Calculated properties

Within r²SCAN+D3(BJ)-ATM, YAgTeSe (space group Cmm2) is found to have a m$_e$* of 0.43 m_0.
Within mTASK, tetragonal InN$_2$Y (space group No. 122) (remark: doubtful) is found to have a hole conductivity effective mass (directional harmonic mean) of 2.117 m_0.